Formula & Space group & System & Functional & Mean nearest-neighbor separation [Å] & Extent of the slab's atomic coordinates along the surface normal [Å] & Closest atom–atom distance [Å] \\
\hline
CaAuAgIn(110) & F-43m & d_slab = 9.8 Å & r2SCAN meta-GGA & 2.905 & 8.340 & 2.872 \\
CaV2Ga4 & I4/mmm & (101) surface, 8.1 Å film & r2SCAN meta-GGA & 2.550 & 6.577 & 2.153 \\